Simulation summary

Formula & Space group & System & Theory & Result & experiment \\
\hline
β-KBiS2 & - & - & revPBE & softest optical mode frequency at q = 0 (negative if unstable) 67.99 cm^-1 & - \\
NbBGe2 & R3m & - & PET-OMat-S (machine-learned potential) & softest optical mode frequency at q = 0 (negative if unstable) 61.73 cm^-1 & - \\
aragonite-type SrCO3 & - & - & DFT (PBEsol) & softest optical mode frequency at q = 0 (negative if unstable) 97.84 cm^-1; orientationally averaged electronic relative permittivity εr,∞ 2.822; static refractive index n(0) averaged over directions 1.680 & refractive index = 1.61 (at 589 nm) \\
ordered Sc0.5In0.25Al0.25N & P2/m & - & SevenNet-l3i5 (machine-learned potential) & softest optical mode frequency at q = 0 (negative if unstable) 90.79 cm^-1 & - \\
ordered KTa0.5Nb0.5O3 & Fm-3m & - & DFT (PBE) & softest optical mode frequency at q = 0 (negative if unstable) -158.2 cm^-1; orientationally averaged electronic relative permittivity εr,∞ 5.981; static refractive index n(0) averaged over directions 2.446; birefringence (ne − no) 0.000 & KTa0.5Nb0.5O3 (alloy): refractive index = 2.275 (film, at 488 nm) \\
BaTiIr6Si4 & P6/mmm & - & MACE-MPA-0 (machine-learned potential) & softest optical mode frequency at q = 0 (negative if unstable) -124.9 cm^-1 & - \\
TiSiC2 & Cm & - & SevenNet-0 (machine-learned potential) & softest optical mode frequency at q = 0 (negative if unstable) 112.8 cm^-1 & - \\
Mg3SnO4 & Pm-3m & - & SevenNet-0 (machine-learned potential) & softest optical mode frequency at q = 0 (negative if unstable) -83.10 cm^-1 & - \\
Hg4S3Se & P3m1 & - & SevenNet-l3i5 (machine-learned potential) & softest optical mode frequency at q = 0 (negative if unstable) 19.95 cm^-1 & - \\
β-InSe & P63/mmc & at 0.5 GPa & MACE-MPA-0+D3(BJ) (machine-learned potential) & softest optical mode frequency at q = 0 (negative if unstable) 16.57 cm^-1 & - \\
ordered MgS0.2Te0.8 & R3m & - & SevenNet-l3i5 (machine-learned potential) & softest optical mode frequency at q = 0 (negative if unstable) 27.68 cm^-1 & - \\
WIr & P4/mmm & - & RPBE & softest optical mode frequency at q = 0 (negative if unstable) 111.5 cm^-1 & - \\
ordered TiGa0.5Al0.5 & Cmmm & - & r2SCAN meta-GGA & softest optical mode frequency at q = 0 (negative if unstable) 132.0 cm^-1 & - \\
InLiO & P4/mmm & +0.5% biaxial strain in the (001) plane & DFT (PBE) & softest optical mode frequency at q = 0 (negative if unstable) 73.01 cm^-1 & - \\
ordered SrZr0.5Ti0.5O3 & Amm2 & - & MACE-MPA-0 (machine-learned potential) & softest optical mode frequency at q = 0 (negative if unstable) -234.3 cm^-1 & - \\
CdBe3S3Se & P3m1 & - & PET-MAD-S 1.6+D3(BJ) (machine-learned potential) & softest optical mode frequency at q = 0 (negative if unstable) 49.73 cm^-1 & - \\